MgNiGeO4 (space group #62) / r²SCAN+U / E_f -2.10 eV atom⁻¹
YRhZn (space group Pnma) / r2SCAN meta-GGA / E_f -0.75 eV atom⁻¹
Sc4N2S3 (space group C2/m) / HSE06 hybrid DFT / calculated bandgap 2.42 eV
Ca4Zr4Ge7O25(CO3) (space group #1), no spin / r2SCAN meta-GGA / E_f -2.62 eV atom⁻¹
Cu3PS4 (space group Pmn21) / r2SCAN meta-GGA / crystal density 4.24 g/cm^3 / E_hull (compound itself excluded from the hull) -64 meV atom⁻¹ / cohesion energy 3.73 eV atom⁻¹
scandium aluminum oxide (Sc6Al2O) (space group #225) / r2SCAN meta-GGA / E_surf for the lowest-energy termination of the most easily formed face 1.22 J/m2 / work function of the most stable termination of the lowest-energy surface 3.23 eV
titanium iron antimonide (Ti16Fe15Sb) (space group #225) / r2SCAN meta-GGA / average volume per atom 14.0 Å3/atom
ordered In1.9375Ga0.0625O3 (space group #146) / r²SCANh / calculated bandgap 2.69 eV
CuBC4N4 (space group #215) / r²SCAN+rVV10 / modulus of rigidity (G) 6 GPa / elastic modulus (E) 18 GPa
AgCuCdSiSe4 (space group #82) / HSE06 with spin-orbit coupling / calculated bandgap 1.31 eV
barium gadolinium chloride (BaGdCl5) (space group #15) / r²SCAN+U ΔSCF / Ce³⁺ Stokes shift 0.14 eV
ordered AgInSe1.5S0.5 (space group #5), substitutional Zn on the In site / a hydrogen-like model (on r²SCAN+rVV10's band mass) (remark: a hydrogen-like estimate) / acceptor energy level EA measured from the top of the valence band 0.04 eV / depth ΔE of the deepest defect level from the closer of Ec and Ev 0.04 eV
A15 V3Pd (space group Pm-3n), (221) surface / r2SCAN meta-GGA / surface energy γ 2.59 J/m2
In4SbSe3 (space group #139) / r²SCAN+rVV10 / modulus of rigidity (G) 26 GPa / elastic modulus (E) 69 GPa
ZnRh2O4 spinel / r²SCAN+U, scaled to measurement / Mn²⁺ emission energy (r2SCAN+U) 2.16 eV
lammerite (Cu3(AsO4)2) (space group P21/c), (010) surface / r2SCAN meta-GGA / surface energy γ 0.55 J/m2
hafnium copper silicide (Hf4CuSi4) (space group #12), (001) surface / r2SCAN meta-GGA / surface energy γ 2.00 J/m2
Sc2Ni3Ru intermetallic (space group #194), (20-21) surface / r2SCAN meta-GGA / surface energy γ 2.09 J/m2
tantalum cobalt boride (TaCo2B3) (space group #62) / r2SCAN meta-GGA / modulus of rigidity (G) 193 GPa / elastic modulus (E) 475 GPa
Ca2AlO3Br (space group #129) / r2SCAN meta-GGA / crystal density 3.74 g/cm^3 / E_hull (compound itself excluded from the hull) 10 meV atom⁻¹ / cohesion energy 5.60 eV atom⁻¹
double perovskite Ba2YSbO6 (space group Fm-3m) / HSE06 with spin-orbit coupling where it matters, at 300 K / n-type DOS effective mass md* at the HSE06 level 0.40 m_e
Pu2Ir3Ga (space group R-3m) / r2SCAN meta-GGA (remark: the magnetic order is undecided) / total magnetic moment per atom 1.65 μB per atom
wurtzite-stannite Cu2CdGeSe4 / r²SCAN+rVV10 / bulk modulus B 66 GPa
lutetium titanium oxide (Lu2TiO5) (space group #63) / r2SCAN meta-GGA / crystal density 7.15 g/cm^3 / E_hull (compound itself excluded from the hull) 64 meV atom⁻¹ / cohesion energy 7.08 eV atom⁻¹
Ta3Al2C (space group P4132), (110) surface / RPBE / nitrogen adsorption energy calculated with the RPBE functional -1.67 eV
CrTa2O6 (space group P42/mnm), (110) surface / HSE06, as a correction to r²SCAN+rVV10 (remark: the crystal distorts in a learned potential) / ionization energy (HSE06) 5.07 eV / electron affinity χ of the lowest-energy surface calculated with HSE06 4.05 eV
manganese cobalt germanide (Mn6Co5Ge) (space group #65) / r2SCAN meta-GGA / root-mean-square band velocity at EF 2.87 10⁵ m/s / a-axis plasma energy ħω_p 3.15 eV / b-axis plasma frequency 3.03 eV / intraband plasma frequency for c-axis polarisation 3.18 eV
In31MoTe16S32 (space group #8) / r²SCAN+rVV10 (remark: the magnetic order is undecided) / total magnetic moment per atom 0.04 μB per atom
TiSiO4 (space group Cmmm) / HSE06 hybrid DFT / average volume per atom 9.0 Å3/atom
Ca5Pb2SbBr16 (space group #1) / HSEsol (remark: the magnetic order is undecided) / largest local moment 0.37 μB / saturation magnetisation μ_0M_s 0.01 T / energetic preference for ferromagnetism over the lowest-lying alternative ordering 0.0 meV per magnetic atom
Cu8Mg16PtIn7Se32 (space group #1) / r²SCAN+rVV10 / E_f -0.92 eV atom⁻¹
tin vanadium oxide (SnVO4) (space group #109) / r²SCAN+U+rVV10 / largest local moment 0.84 μB / saturation magnetisation μ_0M_s 0.00 T / energetic preference for ferromagnetism over the lowest-lying alternative ordering -1 meV per magnetic atom